Task: estimate the DFT-PBE result for cubic CsO₄Cl.
Answer: CBM effective mass 0.57 m_e

Task: estimate the SevenNet-0 (machine-learned potential) result for Pb3Ru2O7 (I4/mmm) (remark: without LO-TO splitting).
Answer: highest phonon wavenumber at q = 0 (without LO–TO splitting) 470 cm^-1